DFT results

Rb2LaPuSe4 (space group P2/m)
functional: r²SCAN+rVV10 shifted to the HSE06 gap
RI at 589 nm (close to the ab-plane normal): 2.17
n(589 nm) at 4° from the a axis: 2.38
refractive index n_b at 589 nm: 2.46

AgGeTeO6 (space group C2/c)
functional: r²SCAN shifted to the HSE06 gap
refractive index n_b at 589 nm: 2.66
n(589 nm) at 43° from the a axis: 2.94
n (λ = 589 nm, E at 46° to c): 4.17

Os(NH3)4(NO)Cl3 (space group I4mm)
functional: r²SCAN+rVV10 shifted to the HSE06 gap
ordinary refractive index at 589 nm: 1.71
c-axis refractive index at 589 nm: 2.22

BaCa2PtO5 (space group Immm)
functional: r²SCAN shifted to the HSE06 gap
refractive index for 589 nm light polarised parallel to the a-axis: 2.20
refractive index n_b at 589 nm: 2.15
c-axis refractive index at 589 nm: 2.24

Ag2UW2O10 (space group Pnma)
functional: r²SCAN shifted to the HSE06 gap
refractive index for 589 nm light polarised parallel to the a-axis: 2.37
refractive index n_b at 589 nm: 2.35
c-axis refractive index at 589 nm: 2.34

BaIn2PaBr8 (space group P2/m)
functional: r²SCAN+rVV10 shifted to the HSE06 gap
n (λ = 589 nm, E at 26° to c): 1.89
refractive index n_b at 589 nm: 1.97
n(589 nm) at 42° from the a axis: 2.02

LiNp2MoO8 (space group Cmmm)
functional: r²SCAN shifted to the HSE06 gap
refractive index for 589 nm light polarised parallel to the a-axis: 3.31
refractive index n_b at 589 nm: 2.63
c-axis refractive index at 589 nm: 2.15

Ba2CmSbO6 (space group R-3)
functional: r²SCAN shifted to the HSE06 gap
ordinary refractive index at 589 nm: 2.01
c-axis refractive index at 589 nm: 2.00

Na5Co3F14 (space group P21/c)
functional: r²SCAN+U shifted to the HSE06 gap
refractive index n_b at 589 nm: 1.50
n(589 nm) at 12° from the a axis: 1.51
n (λ = 589 nm, E at 24° to c): 1.56

C5H12ClNO (space group P21/c)
functional: r²SCAN+rVV10 shifted to the HSE06 gap
n(589 nm) at 11° from the a axis: 1.62
n (λ = 589 nm, E at 18° to c): 1.64
refractive index n_b at 589 nm: 1.65

Cr4OF11 (space group P1)
functional: r²SCAN+U shifted to the HSE06 gap
n(589 nm) at 57° from the a axis: 1.65
n(589 nm) at 33° from the a axis: 1.69
n (λ = 589 nm, E at 40° to c): 2.06

Ca2AgIrO6 (space group P1)
functional: r²SCAN shifted to the HSE06 gap
refractive index n_b at 589 nm: 2.98
n(589 nm) at 9° from the a axis: 3.47
RI at 589 nm (close to the ab-plane normal): 3.98

CsHgNiF6 (space group Imma)
functional: r²SCAN+U shifted to the HSE06 gap
refractive index for 589 nm light polarised parallel to the a-axis: 1.72
refractive index n_b at 589 nm: 1.61
c-axis refractive index at 589 nm: 1.70

K3AlP2 (space group P-1)
functional: r²SCAN+rVV10 shifted to the HSE06 gap
n (λ = 589 nm, E at 34° to b): 2.48
n(589 nm) at 33° from the a axis: 2.60
n (λ = 589 nm, E at 25° to c): 2.83

CaZn3V4O12 (space group P-1)
functional: r²SCAN+U shifted to the HSE06 gap
n (λ = 589 nm, E at 25° to c): 2.99
n(589 nm) at 34° from the a axis: 3.02
n (λ = 589 nm, E at 66° to c): 3.39

Cs3Rb2AuBi2 (space group R-3m)
functional: r²SCAN+rVV10 shifted to the HSE06 gap
ordinary refractive index at 589 nm: 3.16
c-axis refractive index at 589 nm: 5.17

C28H46Mn (space group P-1)
functional: r²SCAN+rVV10 shifted to the HSE06 gap
n(589 nm) at 31° from the a axis: 1.63
n (λ = 589 nm, E at 43° to c): 1.64
n (λ = 589 nm, E at 48° to c): 1.66

Li3Ce2AgSe6 (space group C2/m)
functional: r²SCAN shifted to the HSE06 gap
refractive index for 589 nm light polarised parallel to the a-axis: 2.17
refractive index n_b at 589 nm: 2.29
refractive index along c* at a wavelength of 589 nm: 2.98

Na2PdSe2 (space group Immm)
functional: r²SCAN shifted to the HSE06 gap
refractive index for 589 nm light polarised parallel to the a-axis: 3.94
refractive index n_b at 589 nm: 4.17
c-axis refractive index at 589 nm: 2.16

Bi2CoAlO6 (space group R3)
functional: r²SCAN+U shifted to the HSE06 gap
ordinary refractive index at 589 nm: 2.57
c-axis refractive index at 589 nm: 2.50

Mg6CrN5 (space group P63/mcm)
functional: r²SCAN shifted to the HSE06 gap
ordinary refractive index at 589 nm: 2.43
c-axis refractive index at 589 nm: 2.47

Rb3TlPu2O9 (space group P-3m1)
functional: r²SCAN shifted to the HSE06 gap
ordinary refractive index at 589 nm: 3.41
c-axis refractive index at 589 nm: 3.88

BiNF3 (space group C2/c)
functional: r²SCAN shifted to the HSE06 gap with spin–orbit coupling
n(589 nm) at 33° from the a axis: 1.63
n (λ = 589 nm, E at 47° to c): 1.67
refractive index n_b at 589 nm: 1.74

Li6CoOF6 (space group C2/m)
functional: r²SCAN+U shifted to the HSE06 gap
refractive index at 589 nm normal to the bc plane: 1.47
c-axis refractive index at 589 nm: 1.56
refractive index n_b at 589 nm: 1.57

Sr2OBr2 (space group Ibam)
functional: r²SCAN+rVV10 shifted to the HSE06 gap
refractive index for 589 nm light polarised parallel to the a-axis: 1.82
refractive index n_b at 589 nm: 1.84
c-axis refractive index at 589 nm: 1.83

Cs2ZrGe2O7 (space group C2/c)
functional: r²SCAN shifted to the HSE06 gap
refractive index along c* at a wavelength of 589 nm: 1.78
refractive index for 589 nm light polarised parallel to the a-axis: 1.84
refractive index n_b at 589 nm: 1.85

InNbF6 (space group R-3m)
functional: r²SCAN shifted to the HSE06 gap
ordinary refractive index at 589 nm: 1.71
c-axis refractive index at 589 nm: 1.74

PbScO(AsO4) (space group C2/c)
functional: r²SCAN shifted to the HSE06 gap
refractive index nearly perpendicular to (100) at a wavelength of 589 nm: 1.99
refractive index n_b at 589 nm: 2.06
n (λ = 589 nm, E at 8° to c): 2.06

C12H12HgI2N2 (space group P-1)
functional: r²SCAN+rVV10 shifted to the HSE06 gap
n(589 nm) at 28° from the a axis: 1.84
n (λ = 589 nm, E at 11° to c): 2.03
n (λ = 589 nm, E at 33° to b): 2.17

Na3Bi2ScS6 (space group C2/m)
functional: r²SCAN shifted to the HSE06 gap
refractive index along c* at a wavelength of 589 nm: 2.69
refractive index for 589 nm light polarised parallel to the a-axis: 3.12
refractive index n_b at 589 nm: 3.12

YNbRh2Sb2 (space group Pmn21)
functional: r²SCAN shifted to the HSE06 gap
refractive index for 589 nm light polarised parallel to the a-axis: 5.52
refractive index n_b at 589 nm: 5.70
c-axis refractive index at 589 nm: 5.70

BC9N2Br2Cl5F2 (space group P-1)
functional: r²SCAN+rVV10 shifted to the HSE06 gap
n (λ = 589 nm, E at 38° to b): 1.63
n(589 nm) at 15° from the a axis: 2.34
n (λ = 589 nm, E at 49° to c): 4.51